Computed values

When the aqueous cleavage of the Si-O bond of Si(OH)F2-OSiH3 (a cluster model of SiO2) by F⁻ (4 further explicit waters, etchant at 1 mol/L, associative path) is calculated with DLPNO-CCSD(T)/CBS//B3LYP-D4 plus ωB97M-V/SMD solvation (remark: this method missed its lab check; the change with temperature is unreliable), the log10 k (Eyring, per bond, k in s⁻¹, 80 °C, 1 M etchant) is 1.2.

When an intermediate of the gas-phase ligand exchange Pt(CH3)2(cod) + SiH(CH3)3 → PtH(CH3)(cod) + Si(CH3)4 (singlet, whose only reacting bonds are the old Pt-C and the new Pt-H; cod: 1,5-cyclooctadiene) is calculated with PW6B95-D3(BJ)//ωB97X-D3(BJ) (remark: not checked against measurements), the enthalpy minus the summed enthalpies of the isolated reactants, all at 298 K is 13.9 kJ/mol.

When gaseous SiHClBr2 (name: dibromochlorosilane) is calculated with G0W0@ωB97X-D3(BJ)//ωB97X-D3(BJ) (remark: not checked against measurements), the binding energy of the occupied level numbered 8 from the HOMO, degenerate sets counted once is 24.7 eV and the binding energy of the occupied level numbered 9 from the HOMO, degenerate sets counted once is 26.2 eV.

When a regular As-As bond with added 2 H near the interface of Al2O3 on As-terminated In0.5Ga0.5As(001) (1.2 Å into the In0.5Ga0.5As from interface 2, the lower As-terminated (001) face of In0.5Ga0.5As against Al2O3) is calculated with hybrid DFT (HSE06) (remark: one site in one model; a lower state of another sort isn't counted; not checked against measurements), the passivation reaction energy relative to H2 molecules, with the Fermi level at In0.5Ga0.5As midgap (negative if exothermic) is -0.48 eV.

We ran r²SCAN+rVV10 on a polar orthorhombic Hf0.5Zr0.5O2(001) thin film (space group Pca2_1) with silicon-terminated CoSi2(001) top and bottom electrodes shorted together (8 cation planes thick, ordered alloy, fluorite-type CoSi2 strained to fit the film, abrupt single-domain model, polarization counted from cubic fluorite, with 1/2 F added for each outermost cation at its top interface, polarized toward the top interface, planes counted from the interface that the polarization points away from) (remark: not checked against measurements; the electrode is strained by up to 5.1%) and found that its layer-projected DOS at the Fermi energy, cation layer 7 is 0.0050 per eV per cation and its layer-projected DOS at the Fermi energy, cation layer 8 is 0.10 per eV per cation.

We ran r²SCAN+rVV10//rev-vdW-DF2 on Al/Ru-terminated RuAl(110) with adsorbed Al(C2H5)3 (remark: the same calculation in rev-vdW-DF2 missed its lab check on binding energies; the slab's lower magnetic state isn't used) and found that its harmonic ΔG_ads at 200 °C, 10 Pa is -1.28 eV, its harmonic ΔG_ads at 300 °C, 10 Pa is -0.96 eV and its harmonic ΔG_ads at 400 °C, 10 Pa is -0.64 eV.

We ran DFT (r2SCAN) on a carbon dopant on a gallium site in ordered Ga0.25Al0.75P (space group P-43m) (alloy with ordered site occupancies) and found that its unpaired-electron count n_unp at a net charge of +1 is 0.0, its unpaired-electron count n_unp at a net charge of 0 is 1, its unpaired-electron count n_unp at a net charge of -1 is 0.0 and its m_loc(C), q = 0, PAW-sphere projection is 0.12 μ_B.

We ran DFT (r2SCAN) on an O atom (neighbours In at 2.06 Å (which has 5 O), In at 2.12 Å (5 O), In at 2.20 Å (6 O); 2.85 Å from the defect) at interstitial H (charge -1; as H on metal; nearest metals In at 2.0 Å, In at 2.1 Å, In at 2.8 Å, In at 3.0 Å and Zn at 3.0 Å) in amorphous In-Zn oxide (In:Zn = 2:1) (remark: not checked against measurements; a learned potential made the glass; usually not the lowest form at this charge; includes a lasting rearrangement of the glass; without the cell's charged background, about 0.2 eV higher per unit of positive charge; with the core hole its sign may differ) and found that its O 1s binding energy shift in the initial-state approximation, relative to the O mean in the pristine film is -0.37 eV and its initial-state contribution to the O 1s binding energy shift, referenced to the same atom with no defect present is -0.32 eV.

We ran r²SCAN+rVV10 on the band of the skeletal bend at C bonded to O, Ru and two W (mixed with the symmetric Ru-C stretch of CH2 bonded to C and Ru; 2 modes per cell) at the reacting site after the step Ru(dmbd)(CO)3 → Ru(dmbd)(CO)2* + CO* (dmbd = 2,3-dimethylbutadiene) on pristine W(110) (simulation cell of 1.1 nm²) (remark: the product may have lower forms) and found that its fraction of the band's vibrational character from the assigned motion is 21 %.

When the Mo_2 cluster on H-terminated 4H-SiC(0001) (one H per top-layer Si atom) (lowest-energy motif found, surface reactions not excluded) is calculated with DFT (PBEsol) (remark: the same calculation in r2SCAN+rVV10 missed its lab check; it reacts with the surface, and a lower structure may well be missing), the island binding energy per atom with respect to well-separated adatoms (> 0 if bound) is 1.03 eV.

We ran r²SCAN on HSE06 geometries on a nitrogen dopant on an oxygen site next to a tantalum dopant on a hafnium site in ordered Hf0.5Zr0.5O2 (space group Pc) (polar orthorhombic phase, Hf and Zr in alternate (001) planes, charge +1, spin 1/2, on the O site with 2 Hf and 1 Zr at a mean 2.11 Å, about C1 symmetry, nucleus: O with 1 Ta at 2.07 Å, 1 Hf at 2.08 Å and 1 Zr at 2.20 Å, 2.64 Å from the atom with the most spin) (remark: this charge is never the stable one) and found that its ¹⁷O quadrupole coupling constant is 1.66 MHz and its spin density integrated over the atom's Voronoi cell is 0.041 electrons.

We ran hybrid DFT (HSE06) on a zinc dopant on a gallium site next to an oxygen vacancy in beta-Ga2O3 (charge 0, spin 1/2, on the O site with 3 Ga at a mean 1.91 Å and the Ga site with 6 O at a mean 2.00 Å, about C1 symmetry, nucleus: Ga with 3 O at 1.84 to 1.88 Å, with the most spin) (remark: this charge is never the stable one; the isotropic part lacks core polarization) and found that its Fermi contact term for ⁶⁹Ga is 2462 MHz and its Ga-69 dipolar hyperfine constant A_dip (A∥ = A_iso + 2A_dip) is 78.1 MHz.

We ran ωB97M-V/SMD//B3LYP-D4 on the cleavage of the Si–O bond by H3PO4 in water for the Si(OH)2F-OSi(OH)3 cluster model of SiO2 (extra explicit waters: 4, etchant: 1 M, mechanism: associative) (remark: this method missed its lab check; the change with temperature is unreliable) and found that its overall free-energy barrier ΔG‡ (80 °C, largest climb from the reactants or any earlier minimum) is 75.8 kJ/mol, its log10 k (Eyring, per bond, k in s⁻¹, 80 °C, 1 M etchant) is 1.7, its overall free-energy barrier ΔG‡ (160 °C, largest climb from the reactants or any earlier minimum) is 96.5 kJ/mol and its log10 k (Eyring, per bond, k in s⁻¹, 160 °C, 1 M etchant) is 1.3.

We ran DFT (r2SCAN) on a freestanding 0.42 nm thick membrane with (10-10) surface orientation, made of Al3Ni2 (space group P-3m1) (4 atomic layers, symmetric Al termination) and found that its g(EF), electronic density of states per atom at the Fermi level is 0.270 states/(eV atom).

We ran ωB97M-V/C-PCM//B3LYP-D4 on the aqueous cleavage of the Si-Si bond of SiH2F-SiH3 (a cluster model of silicon) by HF with H3O⁺ (3 further explicit waters, etchant at 1 mol/L, its parts already together, associative path) (remark: this method missed its lab check; in ωB97M-V/SMD it lies below a neighboring minimum, so is no barrier from that side) and found that its ΔG at 25 °C from the separated reactants to the first transition state (Si–F bond formation with hydrogen transfer) is 58.6 kJ/mol.

We ran optB88-vdW//rev-vdW-DF2 on the formation of N(CH3)2* and NH2* from (CH3)2NNH2* on molybdenum (110) precovered with CH2CHCHCH2 at an areal density of 1.8 × 10¹⁴ cm⁻² (A = 1.12 nm²) (remark: the same calculation in rev-vdW-DF2 missed its lab check on clean surfaces' barriers; the layer has a lower arrangement that the search missed) and found that its activation energy from the adsorbed reactant is 0.11 eV and its TS energy shift, covered minus clean surface, gas-referenced is 0.18 eV.

We ran r²SCAN+rVV10 on the reaction Bi (adatom) + Si (top layer) → Bi (top layer) + Si (adatom) (incorporation of an adatom) on clean Si(001)-2×1 with +3.0% in-plane biaxial strain (surface supercell of 2.51 nm²) (remark: not checked against measurements; a bare dimer is flat rather than buckled in some state; on this stretched face a flat dimer may be lower) and found that its incorporation energy ΔE (exothermic negative) is -0.21 eV.

We ran optB86b-vdW on a bilayer of WSSe (Se-W-S from the bottom) on WSSe (S-W-Se from the bottom) in AbA AbA stacking (at -2% biaxial strain, sites lettered from the bottom, anions in capitals) (remark: not checked against measurements; sensitive to the choice of valence shells) and found that its E − E(AbA BcB) is 59.02 meV per unit cell and its interlayer spacing d (between the facing atomic planes) is 3.803 angstrom.

When a Ga atom (bonded to 5 O; 3.99 Å from the defect) at an O vacancy (charge 0; the missing O was bonded to 3 In and 1 Ga; nearest metals In at 2.0 Å, In at 2.1 Å, In at 2.1 Å, Ga at 2.3 Å and Ga at 4.0 Å) in amorphous InGaO_x (In/Ga = 2/1) is calculated with LAK on r²SCAN geometries (remark: such values missed their lab check; a learned potential made the glass; it may ionize in a larger cell), the ⁷¹Ga C_Q is -12.2 MHz.

When a single interstitial Mo atom in a-GeSe (mean of per-cell minimum-energy sites) is calculated with DFT (r2SCAN) (remark: not checked against measurements; a learned potential made the glass), the trap level Et − Ev (2+/1+) is 0.20 eV and the trap level Et − Ev (1+/0) is 0.45 eV.

When Si3Ge (P-4m2) with Cd on 6.25% of the Ge sites (7.5×10²⁰ cm⁻³) (ordered alloy, periodic array of neutral dopants, at the undoped r2SCAN lattice, no spin-orbit coupling) is calculated with HSE06 on r²SCAN geometries (remark: not checked against measurements; its carriers are neither clearly free nor bound), the separation above the conduction band edge of the valley at 0.33 of the way from Γ to Z, undoped host is 0.179 eV and the shift on doping of the conduction valley located 0.33 of the way from Γ to Z relative to the conduction band minimum is -0.022 eV.

When H2O + AlCl2(SbH2)(H2O) → AlCl2(OH)(H2O) + SbH3 (in water) (in pure water, 1 M undissociated molecules, continuum solvation only) is calculated with r²SCAN-D4/SMD//B3LYP-D4 (remark: checked against only a few measurements), the ΔrG(25 °C) is -86.1 kJ/mol.

We ran DFT-LDA on rock-salt GaN co-doped with 4.17 at.% Be and 4.17 at.% Ge (cation basis) (stress-free, Ga44Be2Ge2N48 SQS supercell, one configuration) (remark: not checked against measurements) and found that its a-axis length is 4.181 angstrom.

When an O atom (bonded to 2 In and 2 Zn; 3.66 Å from the defect) at an O vacancy holding one H (charge +1; as H on metal; the missing O was bonded to 1 In and 3 Zn; nearest metals Zn at 1.7 Å, Zn at 2.2 Å, In at 2.2 Å, Zn at 2.5 Å and Zn at 3.2 Å) in amorphous In-Zn oxide (In:Zn = 1:3) is calculated with DFT (r2SCAN) (remark: such values missed their lab check; a learned potential made the glass), the ¹⁷O QCC (C_Q) is -1.89 MHz and the η (EFG) is 0.43.

When TaKO3 (space group Pm-3m) (cubic perovskite, uniaxial tensile stress along [110], all other stress components zero) is calculated with DFT (r2SCAN) (remark: this method missed its lab check; run without spin, though a magnetic state lies lower at the highest stress; in r2SCAN an instability sets in before the peak), the ideal tensile strength (first maximum of the true stress) is 62.5 GPa and the ideal strength to Young's modulus ratio is 0.205.

We ran RPBE on He trapped at a vacancy in Co (space group P63/mmc) (ferromagnetic, vacancies in equilibrium, under 1 bar of He, if no compound forms) (remark: not checked against measurements) and found that its log₁₀ solubility of He (He/host atomic ratio) at 100 °C is -60.7, its log₁₀ solubility of He (He/host atomic ratio) at 400 °C is -36.3 and its log₁₀ solubility of He (He/host atomic ratio) at 800 °C is -24.9.

When the etch step (*N)2SiF2 + HF(g) + HF(g) → (*N)SiF3 + *NH + HF(g) (HF breaking the Si-N back bond, with a second HF as the proton's relay; once the site has reacted with 1 HF; the site also has a dative bond to *NH2) on β-Si3N4(0001) with 6.0 × 10¹⁴ F/cm² and 6.0 × 10¹⁴ NH/cm² (in-plane cell area of 1.50 nm²) is calculated with HSE06-D3(BJ)//r²SCAN+rVV10 (remark: not checked against measurements), the E_coads (both molecules before reaction, negative when bound) is -1.01 eV.

We ran transition-state theory on HSE06-D3(BJ)//r²SCAN+rVV10 on the ligand transfer F* + SiBr4 → Br* + SiFBr3, which hands Br to a top Al atom (originally bonded to 3 O and 3 F) on fluorinated (0001)-oriented alpha-phase Al2O3, fluorine areal density 15.3×10¹⁴ cm⁻² (cell area 1.37 nm²) (remark: r2SCAN+rVV10 missed its lab check on barriers; a higher saddle may lie on the way; a surface atom is also pulled from its site) and found that its log10 of the rate per vacant site in s⁻¹ for barrier crossing from the gas phase, 1 Torr and 150 °C is -32.0, its log10 of the rate per vacant site in s⁻¹ for barrier crossing from the gas phase, 1 Torr and 250 °C is -25.6, its log10 of the rate per vacant site in s⁻¹ for barrier crossing from the gas phase, 1 Torr and 350 °C is -21.3, its log10 k (k in s⁻¹) at 150 °C, starting from the adsorbed state is -25.9, its log10 k (k in s⁻¹) at 250 °C, starting from the adsorbed state is -18.5 and its log10 k (k in s⁻¹) at 350 °C, starting from the adsorbed state is -13.5.

We ran HSE06 on r²SCAN+rVV10 geometries on a parallel bilayer of Bi2Se3 in AbCaB CaBcA stacking (sites lettered from the bottom, anions in capitals) (remark: not checked against measurements) and found that its theoretical Eg is 1.06 eV.

When a magnesium dopant on a germanium site in ordered GeSe0.25S0.75 (space group P-1) (ordered alloy phase, Wyckoff 2i, CN = 3 (S), d_avg = 2.44 Å, growth giving the lowest defect E_f, element-referenced chemical potentials Mg: -2.93 eV, Ge: 0 eV) is calculated with r²SCAN+rVV10 with HSE06 band edges (remark: not checked against measurements), the formation energy (charge 0, Fermi level at VBM) is 0.97 eV and the defect formation enthalpy with the Fermi energy at midgap is 0.97 eV.

When calcium diffusion by exchange with a vacancy in Nb4N3 (space group I4/mmm) (substitutional on the Nb site, paired with V_Nb) is calculated with DFT (r2SCAN) (remark: this method missed its lab check), the extrinsic diffusion activation energy (fixed vacancy concentration) is 3.47 eV.

When an O atom (neighbours Zn at 1.99 Å (which has 4 O), Zn at 2.02 Å (4 O), Zn at 2.02 Å (4 O), In at 2.21 Å (5 O); 2.44 Å from the defect) at an O vacancy (charge +2; the missing O was bonded to 2 In and 2 Zn; nearest metals Zn at 2.0 Å, In at 2.4 Å, Zn at 2.6 Å, In at 2.9 Å and Zn at 3.3 Å) in amorphous InZnO_x (In/Zn = 1/5) is calculated with r²SCAN with half a core hole (remark: such values missed their lab check; a learned potential made the glass), the O K-edge onset energy relative to that of the same atom in the defect-free cell is -0.36 eV and the O K-edge absorption centroid shift relative to the same atom without the defect is 0.03 eV.